Computed values

additional F atom in a-Ti42C17N41, one amorphous cell, energetically most favourable site, Ti 1.96 Å, Ti 2.03 Å, N 2.52 Å nearby, zero-point energy excluded by PBEsol on rescaled r²SCAN geometries (remark: not checked against measurements; a learned potential made the glass) -> energy change per atom on dissolving from F2 gas into the most stable site -4.18 eV
ferroelectric LiTaO3 (R3c, No. 161), Ag dopant on a Ta site (Ag_Ta) by DFT-HSE06 (remark: a further charge may be stable; the carriers may be the host's own; a charge may not be stable) -> most positive stable charge state 4 e
amorphous GeSe, reaction Ge-Ge + NH3 → Ge-NH2 + H-Ge of one molecule with one Ge-Ge bond, at one 2.64 Å bond picked as typical, with the attacked Ge bonded to 2 Se and 1 Ge, and the leaving Ge to 2 Se and 2 Ge at angles of 109°, 111° and 131° to the bond by PBE0-D3(BJ) on r²SCAN+rVV10 geometries (remark: the same calculation in r2SCAN+rVV10 missed its lab check on reaction energies; a learned potential made the glass; other bonds change too; includes a lasting rearrangement of the glass) -> reaction energy relative to the gas-phase molecule and the pristine glass (negative = exothermic) 1.98 eV
Co (P63/mmc, No. 194), step along the [1-210] direction, of the type produced by an offcut toward (10-10), on the (10-11)-oriented surface, monolayer-high step on the unreconstructed (40-43) vicinal surface, 17.0 Å wide terraces with closely spaced top two planes, edge termination second lowest in PBEsol energy, with 6-fold coordinated Co as its least coordinated atom by DFT-PBEsol (remark: such dipoles came out smaller than the few measured ones) -> step dipole moment per repeat unit (positive when it reduces the work function) 0.223 D
F diffusion along the Σ11 (113)[1-10] symmetric tilt grain boundary in bcc W by RPBE (remark: the same calculation in r2SCAN missed its lab check) -> total activation energy for diffusion along [1-10] 0.68 eV, total activation energy for diffusion along [33-2] 3.28 eV, activation energy in the easiest direction minus the bulk value -0.46 eV, activation energy in the easiest direction minus the bulk value, plus the segregation energy -3.66 eV
clean Si(001)-2×1, strained by +3.0% in its plane, neutral S atom on Si's site, 2.51 nm² cell by RPBE//r²SCAN+rVV10 (remark: r2SCAN+rVV10 missed its lab check; a bare dimer is flat rather than buckled in some state; its electronic state is in doubt; on this stretched face a flat dimer may be lower; the dopant has lost some of that site's bonds; the reference's carrier lies at the surface, so it depends on that one's depth) -> segregation energy from layer 9 to layer 4 (between dimer rows), negative if favorable -0.32 eV, ΔE_seg (L9 → L6), <0 favourable -0.26 eV
WSi2 (I4/mmm), C trapped at a vacancy of Si, C next to 1 Si and 4 W, including the vacancy's formation, C taken from CH4 with release of H2, removed Si referred to the pure element by r²SCAN+rVV10 on rescaled r²SCAN geometries (remark: not checked against measurements; vacancy energies converge slowly with the cell's size in this crystal) -> solution energy without ZPE correction 5.03 eV, ZPE-corrected solution energy (ZPE from r2SCAN) 4.43 eV
amorphous indium-zinc oxide (1:5 In:Zn), O atom (neighbours Zn at 1.97 Å (which has 4 O), Zn at 2.04 Å (4 O), Zn at 2.11 Å (4 O), In at 2.11 Å (5 O)), no defects, quench #2, broadening = 1 eV, energy calibrated to expt. ZnO peak by r²SCAN with a full core hole (remark: such values missed their lab check; a learned potential made the glass) -> onset energy of the oxygen K-edge NEXAFS spectrum at the 0.25 Mb level 531.96 eV, centre of gravity of the oxygen K-edge X-ray absorption spectrum over 528–548 eV 538.44 eV, oxygen K-edge absorption peak energy (1st of 3 peaks) 534.1 eV, energy of the 2nd of 3 peaks in the O K-edge XANES 537.0 eV, E_peak (O K-edge absorption, peak 3 of 3) 547.1 eV
α-cristobalite SiO2(101) with 4.9 single silanols per nm², band of the O-H stretch of weakly hydrogen-bonded OH bonded to Si (one mode per cell) at the reacting site before the step O-SiMe3* + ZnEt2 → O-ZnEt* + SiMe3Et (earlier: SiMe3(NMe2) binds at O-H and loses NMe2 as HNMe2), 1.6 nm² cell by r²SCAN+rVV10 (remark: not checked against measurements) -> IR band intensity per simulation cell (electric field along the surface normal) 1.7 km/mol
Ta(CH3)(NH)Cl adsorbed on the N termination of epsilon-TaN(10-11) by rev-vdW-DF2 (remark: some starts fell apart, so it may be short-lived) -> longest intra-adsorbate C-H bond length 1.16 Å, d(Ta–Cl) in the adsorbate 2.32 Å, d(Ta–N) in the adsorbate 2.03 Å, d(N–H) in the adsorbate 1.03 Å
AlN in the NaCl (B1) structure containing 4.17% beryllium and 4.17% zirconium on the metal sites, unstressed, disorder represented by a single Al44Be2Zr2N48 quasirandom cell by r²SCAN+rVV10 (remark: this method missed its lab check) -> total energy difference with respect to the wurtzite phase 304.7 meV per formula unit
Pca2₁ ZrO2 with 3.12% Be on cation sites, compensated by vacancies on 1.56% of O sites, (111) film, +2% biaxial strain, Zr31BeO63 SQS cell, homogeneous polarization switching via Pbcm with O crossing the cation planes by DFT-r2SCAN (remark: the same calculation in r2SCAN+rVV10 missed its lab check; real films switch at far lower fields) -> forward-switching intrinsic Ec, from the steepest gradient of the energy–polarization path 16.9 MV/cm, ideal coercive field from the steepest point of the switching energy profile, backward 16.1 MV/cm
In-Ga-Zn oxide (amorphous, 1:4:1 metal atomic ratio), O atom (bonded to 1 Ga and 2 Zn; 1.68 Å from the defect) at interstitial H (charge -1; as a hydroxyl; nearest metals Ga at 2.4 Å, Zn at 2.5 Å, Ga at 2.8 Å, In at 2.8 Å and Zn at 3.0 Å) by DFT-r2SCAN (remark: not checked against measurements; a learned potential made the glass; metals trap two of the electrons, and in HSE06 such forms are almost never as stable as charge +1; without the cell's charged background, about 0.2 eV higher per unit of positive charge; with the core hole its sign may differ) -> initial-state O 1s binding energy relative to the average for oxygen in the defect-free film -0.04 eV, initial-state contribution to the O 1s binding energy shift, referenced to the same atom with no defect present 0.32 eV
the reaction HCOOH* → COOH* + H* on Mo(110) precovered with 3.6 PF3 per nm², 1.12 nm² cell by r²SCAN+rVV10//rev-vdW-DF2 (remark: the same calculation in rev-vdW-DF2 missed its lab check on clean surfaces' barriers) -> transition-state energy relative to the adsorbed reactant 0.47 eV, reverse activation energy relative to the separately adsorbed products 0.90 eV, ETS(covered) − ETS(clean), both relative to the gas phase -0.09 eV
monoclinic HfO2 (P21/c, No. 14), interstitial Ni atom (Ni_i), total magnetic moment 1 μB for q = +1 and 0 μB for q = 0 by DD-r²SCAN (remark: a lower electronic state was found; such values missed their lab check) -> lattice relaxation energy in charge state +1, starting from the relaxed structure of charge state 0 1.84 eV, lattice relaxation energy in charge state 0, starting from the relaxed structure of charge state +1 2.05 eV
an antiparallel bilayer of CdI2-type ZnBr2 on SnS2 with its upper layer shifted 1/6 of the cell's long diagonal from AbC CbA stacking, sites lettered from the bottom, anions in capitals, strained to a common lattice, AbC AcB is at 1/3 by r²SCAN+rVV10 (remark: not checked against measurements) -> relative stacking energy (AbC AcB set to zero) 38.41 meV per unit cell, interlayer gap Δz between the interfacial atomic planes 3.558 Å, ΔV (top vacuum − bottom vacuum) 43.4 mV
gaseous Ir(iPr-amd)(CO)2, name: dicarbonyl(N,N'-diisopropylacetamidinato)iridium by G0W0@ωB97X-D3(BJ)//ωB97X-D3(BJ) (remark: not checked against measurements) -> negative of the energy of occupied level 7 relative to vacuum, counted from the highest, degenerate levels grouped 11.2 eV, negative of the energy of occupied level 8 relative to vacuum, counted from the highest, degenerate levels grouped 11.8 eV, negative of the energy of occupied level 9 relative to vacuum, counted from the highest, degenerate levels grouped 12.3 eV, negative of the energy of occupied level 10 relative to vacuum, counted from the highest, degenerate levels grouped 12.6 eV, negative of the energy of occupied level 11 relative to vacuum, counted from the highest, degenerate levels grouped 12.9 eV, negative of the energy of occupied level 12 relative to vacuum, counted from the highest, degenerate levels grouped 13.1 eV
amorphous Al2O3 sandwiched between two Pt(111) electrodes, O atom (bonded to 3 Al at 1.81 to 1.84 Å; 4.4 Å into the amorphous Al2O3 from the electrode's outer plane) in a stack by r²SCAN ΔSCF (remark: atoms' shifts narrowly missed their lab check; one small model of the interface; the shift's zero is unsure by a few tenths of an eV) -> O 1s binding energy shift relative to the average in amorphous Al2O3 at 3 to 5.5 Å from the metal 0.43 eV
acetylacetone (enol) adsorbed on hydroxylated MgO(111), with 13.1 bridging OH per nm², molecularly adsorbed at 1.09 per nm² by r²SCAN+rVV10 (remark: at best metastable, as a reacted form is lower in r2SCAN+rVV10) -> shortest H···O hydrogen-bond distance (surface O-H donor) 2.23 Å
RhSi (Pnma, No. 62), Co dopant on a Si site (Co_Si) by DFT-r2SCAN -> partial charge on cobalt from Bader analysis 0.37 e, magnetic moment on the Co atom 2.16 μB, Ω_rel 0.7 Å³, d_min(Co-Rh) 2.49 Å, d_min(Co-Si) 2.49 Å
Pca2₁ HfO2 with 6.25% Nd on cation sites, compensated by vacancies on 1.56% of O sites, film constrained in plane to the (111) net of the polar phase, biaxially strained by +2%, own lowest-energy orientation, alloy modeled by one Hf30Nd2O63 SQS by r²SCAN+rVV10 (remark: not checked against measurements) -> energy referenced to the polar Pca21 film 0.0 meV per formula unit
adsorbate-free Pd (111) facet, O atom (in CO; bonded to C) of the adsorbed product of the step CoCp(CO)2 → Co(C5H5)(CO)* + CO*, adsorbed at an areal density of 0.95/nm² by r²SCAN ΔSCF on r²SCAN+rVV10 geometries (remark: its lab check passed, but had no case like this; may be in another magnetic state; the product may have lower forms) -> O 1s binding energy (referenced to the Fermi level, calibrated to one measured line) 530.76 eV
clean Cu(111) surface after addition of 6.1 S/nm², recoil ejection of S from the surface, outward normal impulse on an outermost sulfur atom bound to the surface via 3 copper neighbors, 0.66 nm² simulation cell at 0 K by r²SCAN molecular dynamics (remark: this method missed its lab check on differences between elements' cohesive energies; from the kinematics of one elastic head-on hit from behind, so not a sputtering threshold) -> He ion energy required to give the threshold recoil in a head-on elastic collision 11.8 eV, Ne ion energy required to give the threshold recoil in a head-on elastic collision 4.90 eV, Ar ion energy required to give the threshold recoil in a head-on elastic collision 4.70 eV, Kr ion energy required to give the threshold recoil in a head-on elastic collision 5.80 eV, Xe ion energy required to give the threshold recoil in a head-on elastic collision 7.36 eV, threshold electron energy for knock-on ejection 63.9 keV
HfB2 (P6/mmm, No. 191), Y diffusion by exchange with a vacancy, substituting for Hf, as a complex with a vacant Hf site by optB86b-vdW on r²SCAN geometries (remark: not checked against measurements; activation energies built on it missed their lab check) -> migration barrier within the (001) plane 6.41 eV, upper bound on the 3D migration barrier 9.44 eV, maximum saddle-point energy of the dopant-moving jumps, with the lowest dopant–vacancy pair as zero 5.18 eV
sixfold-coordinated site on GaF3(01-12), ligand transfer F* + TiCl4 → Cl* + TiFCl3, which hands Cl to a top Ga atom (originally bonded to 6 F), 2.01 nm² surface cell by r²SCAN+rVV10 (remark: not checked against measurements) -> ΔE of the deepest bound state found vs. the separated reactants -2.13 eV, energy of the separated products relative to the most strongly bound state found 1.87 eV
gas-phase reaction HfCp2Cl2 + cyclo[CH2SiH2CH2SiH2] → Hf(CH2SiH2CH2SiH2Cl)Cp2Cl, second reactant: a molecular model of a carbosilane ring of two Si; surface modeled: a low-k organosilicate by ωB97M-V//ωB97X-D3(BJ) (remark: not checked against measurements; another of the model's groups binds in the highest saddle, which may lie too low) -> ΔH‡(298 K) relative to separated reactants on the singlet surface 132.5 kJ/mol
Al3Ir (P63/mmc, No. 194), unsupported nanowire of diameter 0.82 nm with its axis along [0001], made, wire stoichiometry Al20Ir7, 27 atoms in the 1D unit cell, temperature 300 K, axial current flow by RPBE on rescaled r²SCAN geometries (remark: not checked against measurements; partly reconstructed from the ideal cut) -> ballistic Landauer conductance 2.26 G₀, conductance per unit cross-section in the ballistic limit 0.321 ×10¹⁵ S/m², (G_bal/A)/(G_bal/A)_bulk 0.853, ratio of electrical conductivity to that of the bulk for a common constant relaxation time 0.657
hexagonal La2O3 (P-3m1), N on O's site next to interstitial H, charge -1, spin 1/2, on the O site with 6 La at a mean 2.73 Å, about C3v symmetry, nucleus: La with 7 O at 2.33 to 2.75 Å, 5.87 Å from the atom with the most spin, mean of 3 alike by PBEsol on HSE06 geometries (remark: this charge is never the stable one) -> Voronoi spin population of the atom 0.005 electrons
gas-phase insertion Pt(CH3)3Cp + SiF2 → Pt(SiF2CH3)(CH3)2Cp by ωB97X-D3(BJ) -> reacting Pt-C bond length in reactant 1 2.05 Å, Mayer bond order of the first reactant's reacting platinum–carbon bond 0.94, net charge on the Pt atom in reactant 1 by Hirshfeld partitioning 0.49 e
Th diffusion along the Σ3 (112)[1-10] symmetric tilt grain boundary in fcc Ir by DFT-r2SCAN (remark: this method missed its lab check) -> ΔE_seg (reference: most stable solute site in bulk Ir, negative = segregation favored) -2.19 eV
tantalum cluster (n = 4) on a monolayer MoTe2 support, unreacted with the surface by rev-vdW-DF2 (remark: the same calculation in r2SCAN+rVV10 missed its lab check; the flat form isn't level) -> ΔE(upright or heaped − flat-lying) -0.69 eV
NiAl (Pm-3m, No. 221), vanadium diffusion by exchange with a vacancy, substituting for Al, as a complex with a vacant Al site by RPBE on r²SCAN geometries (remark: not checked against measurements; activation energies built on it missed their lab check) -> 3D migration barrier 2.02 eV, maximum saddle-point energy of the dopant-moving jumps, with the lowest dopant–vacancy pair as zero 2.02 eV